DFT results

At the ωB97X-D3(BJ) level, the gas-phase reaction SiCl(CH3)3 + Si(OH)(OSiH3)3 → Si(CH3)3(OSi(OSiH3)3) + HCl (second reactant: a molecular model of a lone silanol; surface modeled: silica) shows a ΔS_rxn at 298 K and 1 bar of -45.1 J/(mol K) and a ZPE correction to ΔH_rxn of -8.1 kJ mol⁻¹.
According to ωB97X-D3(BJ), the product complex of the gas-phase ligand exchange Rh(acac)3 + BH3 → RhH(acac)2 + BH2OC(CH3)(CHC(CH3)(O)) (singlet; acac: acetylacetonate) has a B-O bond distance (bond that forms during the reaction) of 1.53 angstrom and a Mayer bond order of the new B–O bond made by the reaction of 1.57.
According to r2SCAN molecular dynamics, one impact of a neutral 5 eV H atom on Si(100)-2×1 fully covered by F-Si-Si-F dimers (incident along the normal, on a line that passes 1.31 Å from Si 2.5 Å below the top and 0.63 Å from Si 3.9 Å below the top, slab at 0 K, depths below the host's highest atom, negative above it) (remark: one trajectory, not a mean) has an Ek(projectile) at t = 12.5 fs of 5.27 eV, an Ek(projectile) at t = 14.4 fs of 5.37 eV, an Ek(projectile) at t = 21.9 fs of 0.38 eV, an Ek(projectile) at t = 30.6 fs of 4.31 eV, an Ek(projectile) at t = 37.3 fs of 3.97 eV and an Ek(projectile) at t = 46.4 fs of 4.04 eV.
According to LAK on r2SCAN geometries, an O atom (neighbours Ga at 1.95 Å (which has 4 O), Ga at 2.00 Å (4 O), In at 2.07 Å (4 O), Zn at 2.11 Å (5 O); 2.44 Å from the defect) at an O vacancy (charge +2; the missing O was bonded to 2 In, 1 Ga and 1 Zn; nearest metals Zn at 2.0 Å, In at 2.4 Å, Ga at 2.6 Å, In at 2.8 Å and Zn at 3.2 Å) in InGaZnO₄ quenched into the amorphous state at 3 K ps⁻¹ (remark: such values missed their lab check; a learned potential made the glass) has an oxygen-17 quadrupolar coupling C_Q of -2.90 MHz and a η (EFG) of 0.67.
According to harmonic transition-state theory on optB88-vdW//rev-vdW-DF2, loss of one H atom from adsorbed CH₂C(CH₂)NH to the surface, forming CH₂C(CH₂)N* and H*, on Al-terminated CuAl₂(001) (θ phase) (remark: the same calculation in rev-vdW-DF2 missed its lab check on barriers; the surface itself rearranges) has a log10(kf/s⁻¹) at 200 °C of 0.2, a log10(kf/s⁻¹) at 300 °C of 2.5, a log10(kf/s⁻¹) at 400 °C of 4.1 and a 300 °C reverse rate constant per site at unit coverages, log10(k/s⁻¹) of -0.4.
At the RPBE//rev-vdW-DF2 level, the reaction Ti(CH3CH(CH3)O)2* → Ti(CH3CH(CH3)O)* + CH3CH(CH3)O* on N/Ti-terminated TiN(100) (remark: this method puts whole depositions too far uphill) shows a surface reaction energy ΔE, each adsorbate in its own cell of 1.57 eV.
At the HSE06 on r2SCAN+rVV10 geometries level, an antiparallel bilayer of ZrS2 on GaSe in AbbA CbA stacking (sites lettered from the bottom, anions in capitals, strained to a common lattice) (remark: not checked against measurements) shows a calculated VBM–CBM gap of 1.24 eV.
According to r2SCAN meta-GGA, an NbOI2-type monolayer of NbOBr2 (at +4% strain along the halogen-bridged axis with the other axis held, uniform polarization reversal at fixed lattice) (remark: not checked against measurements) has a switching barrier of 22.99 meV per 8-atom cell.
At the detailed balance with unit sticking on RPBE//rev-vdW-DF2 level, surface-bound SiO on aluminum-terminated Al₃Ta(110) (remark: the same calculation in rev-vdW-DF2 missed its lab check on binding energies) shows a log10(k_des/s⁻¹) at 200 °C of -0.6, a log10(k_des/s⁻¹) at 300 °C of 2.3 and a log10(k_des/s⁻¹) at 400 °C of 4.4.
At the LAK level, PdAl₂ (space group Fm3̄m) (remark: not checked against measurements) shows a specific Sharvin conductance, (001) plane of 0.965 ×10¹⁵ S/m², a specific Sharvin conductance, (110) plane of 0.925 ×10¹⁵ S/m², a specific Sharvin conductance, (111) plane of 0.976 ×10¹⁵ S/m² and a ballistic conductance per area, mean over all planes of 0.956 ×10¹⁵ S/m².
At the r2SCAN meta-GGA level, Y on Be's site in wurtzite BeO (space group P63mc) shows an unpaired-spin count for q = +1 of 0.0, an unpaired-spin count for q = 0 of 1, an unpaired-spin count for q = -1 of 0.0, an unpaired-spin count for q = -2 of 1, an unpaired-spin count for q = -3 of 0.0 and an Y site-projected magnetic moment inside the PAW augmentation sphere, defect charge 0 of 0.62 μB.
According to DD-RSH-CAM, Cr on Nb's site in B-Nb2O5 (space group C2/c) (remark: less sure for a partly filled d or f shell; a charge may not be stable; this method missed its lab check) has an ε(-2/-3) − Ev of 4.93 eV and an Ec − ε(-2/-3) of 0.03 eV.
According to PBEsol ΔSCF on r2SCAN+rVV10 geometries, a Hf atom (in C6H19HfN4; bonded to 3 N, and to 2 N of the surface) of the adsorbed product of the step N-Hf(NEtMe)3* + N2H4 → N-Hf(NEtMe)2(NHNH2)* + HNEtMe (earlier: Hf(NEtMe)4 binds at N-H and loses NEtMe as HNEtMe) on Si₃N₄(0001) (β phase, NH₂: 6.0 nm⁻², NH: 6.0 nm⁻²) (θ = 0.67 nm⁻²) (remark: not checked against measurements; the product may have lower forms; less sure for a transition metal in a compound) has a Hf 4f7/2 binding energy shift relative to Hf bonded to 4 N in gas-phase Hf(NEtMe)4 of -1.01 eV.
At the RPBE level, Cu (fcc) sigma-9 (221)[11̄0] symmetric tilt boundary containing Mo (area per solute atom of 0.77 nm²) (remark: the same calculation in r2SCAN missed its lab check) shows an E_seg at the most favorable segregation site, relative to a substitutional site in bulk Cu (negative if bound) of -0.08 eV.
At the r2SCAN+rVV10 level, Sn on the Se site (Sn_Se) in cristobalite-like germanium(IV) selenide (space group I4̄2d) shows a net atomic charge of Sn from Bader analysis, defect charge state +2 of 0.95 e, a net atomic charge of Sn from Bader analysis, defect charge state 0 of 0.76 e and a net atomic charge of Sn from Bader analysis, defect charge state -2 of 0.67 e.
At the ωB97M-V//r2SCAN+rVV10 level, the reaction O-H* + Ru(tmm)(CO)3 → O-Ru(CO)3(tmm·H)* (Ru(tmm)(CO)3 = tricarbonyl(trimethylenemethane)ruthenium) at a full inhibitor layer of bis(dimethylamino)dimethylsilane (bound by SiMe2(NMe2)2 + H* → SiC4H12N* + C2H7N; 1.8 per nm²), less one molecule per cell, on amorphous Al₂O₃ film surface with an areal OH density of 7.2/nm² (1.11 nm² supercell) (remark: not checked against measurements; one patch of a glass that a learned potential made; the slab has a lower form) shows a reaction energy before product desorption, relative to the separated reactants of -0.25 eV.
At the DFT-LDA level, halite-type AlN with gallium replacing 33.3% of the host cations (fully relaxed, single Al₃₂Ga₁₆N₄₈ SQS) shows a lattice constant a of 4.073 angstrom.
According to PBEsol on r2SCAN geometries, the model's only Mo atom bonded to six Mo and two O in the electrode in a stack of monoclinic HfO2(010) between Mo(110) electrodes (remark: atoms' shifts narrowly missed their lab check; one small model of the interface) has an initial-state core-level binding-energy shift (CLS) of Mo 3d relative to the mean for the electrode's interior sites of 0.17 eV.
According to LAK on r2SCAN geometries, an O atom (bonded to 1 In, 1 Ga and 1 Zn at 1.82 to 2.25 Å) in amorphous In-Ga-Zn-O (In:Ga:Zn = 1:1:2) (melt-quench model no. 5, without defects) (remark: such values missed their lab check; a learned potential made the glass) has an oxygen-17 quadrupolar coupling C_Q of 5.13 MHz.
At the r2SCAN + Boltzmann transport with a constant mean free path level, C14 MgIr₂ (r²SCAN geometry) (remark: this method missed its lab check) shows a Hall carrier density at 295 K from the absolute value of the average Hall coefficient of 2.57 ×10²² cm⁻³ and a Hall mobility per nanometre of carrier mean free path (T = 295 K) of 2.23 cm² V⁻¹ s⁻¹.
According to r2SCAN+rVV10, wurtzite GaN with Ca on 33.3% of the cation sites and Nb on 16.7% of the cation sites (stress-free, one quasi-random Ga24Ca16Nb8N48 cell) has a (Z*11 + Z*22)/2 of N, mean, with axis 3 along c of -2.82 e and a mean c-axis Born effective charge of N of -2.84 e.
At the CCSD(T) with measured sublimation enthalpies level, the reaction Rh(C2H4)2(acac)(g) + 3 NH3(g) → Rh(s) + 2 C2H4(g) + 3 HCN(g) + 2 CO(g) + 13/2 H2(g) (acac: acetylacetonate) shows an enthalpy of reaction at 298 K of 6.87 eV.
At the r2SCAN meta-GGA level, CoSi2 (space group Fm-3m) (fluorite-type structure, in tension along [111], other stresses relaxed) (remark: the structure may change to another form before the highest stress) shows a strain energy at 22.5% tensile strain of 277.9 meV per atom.
According to r2SCAN+rVV10, the etch step *AlF2 + *F → AlF3(g) (the Al is an adatom, and takes F from the terrace) on NiAl(110), terrace coverage 9.7 F/nm² (0.92 nm² surface cell) (remark: not checked against measurements; other bonds change too) has an energy barrier from the start of the reaction path of 0.12 eV, a barrier for the reverse step, starting from the adsorbed products of 0.30 eV and a max_(i<j) (Ej − Ei) along the reaction path, including desorption of 2.35 eV.
According to transition-state theory on ωB97M-V//PBE0-D3(BJ), the gas-phase reaction SeCl2 + H2O → SeCl(OH) + HCl (remark: not checked against measurements; the barrier from the reactants' complex may be much higher) has a log10(k_obs/s⁻¹) under pseudo-first-order conditions, 100 Pa co-reactant, 200 °C of -7.1, a log10(k_obs/s⁻¹) under pseudo-first-order conditions, 100 Pa co-reactant, 300 °C of -5.4 and a log10(k_obs/s⁻¹) under pseudo-first-order conditions, 100 Pa co-reactant, 400 °C of -4.3.
At the DFT (PBEsol) level, ThSi2-type YSi2 (space group I41/amd) (r2SCAN structure) shows a specific Sharvin conductance, (001) plane of 0.649 ×10¹⁵ S/m², a specific Sharvin conductance, (100) plane of 0.564 ×10¹⁵ S/m², a specific Sharvin conductance, (110) plane of 0.583 ×10¹⁵ S/m², a specific Sharvin conductance, (101) plane of 0.576 ×10¹⁵ S/m² and a specific Sharvin conductance, (111) plane of 0.591 ×10¹⁵ S/m².
According to r2SCAN+rVV10, rock-salt MgO ((001) film at 0% biaxial strain, space group Fm-3m) (remark: not checked against measurements) has an O character of the VBM of 0.98, a proportion of the conduction band edge derived from oxygen states of 0.51 and a proportion of the conduction band edge derived from magnesium states of 0.49.
According to DFT (PBEsol), the polar Pca2₁ phase of Hf₀.₅Zr₀.₅O₂ with 18.8 cat.% Ge (fully relaxed, single Hf₁₃Zr₁₃Ge₆O₆₄ SQS) (remark: not checked against measurements; the polar phase is strongly distorted) has a lattice constant a of 5.339 angstrom, a lattice constant b of 4.953 angstrom and a lattice parameter c of 5.029 angstrom.
According to DD-RSH-CAM, As on the Ga site (As_Ga) in gallium(III) antimonide-I has an As–Sb nearest-neighbour bond length for charge +2 of 2.69 angstrom, an As off-site displacement, q = +2 of 0.04 angstrom, an As–Sb nearest-neighbour bond length for charge +1 of 2.70 angstrom and an As off-site displacement, q = +1 of 0.04 angstrom.
At the optB88-vdW//rev-vdW-DF2 level, SiBr₂I₂(ads) → SiBrI₂(ads) + Br(ads) on Si-terminated C54-phase TiSi₂(111) (remark: the same calculation in rev-vdW-DF2 missed its lab check; the path may rise further; only an estimate, as no saddle converged; further bonds break past the saddle) shows an ETS − EIS, with the adsorbed reactant as initial state of 0.29 eV and a transition-state energy referenced to the vapour-phase reactant of -0.47 eV.
At the CCSD(T) with measured sublimation enthalpies and rev-vdW-DF2's formation energy of the solid level, the reaction Ru(tmm)(CO)3(g) + SiH3N(CH3)2(g) → RuSi(s) + CH3NCH2(g) + 4/3 CH3CCH(g) + 3 CO(g) + 7/3 H2(g) (tmm: trimethylenemethane) shows an enthalpy of reaction at 298 K of 3.09 eV.
According to optB88-vdW//rev-vdW-DF2, the elementary step SiCl₂F* + * → SiCl₂* + F* on TaSi₂(101̄2) with Si termination (remark: not checked against measurements) has a surface reaction energy ΔE, each adsorbate in its own cell of 0.26 eV.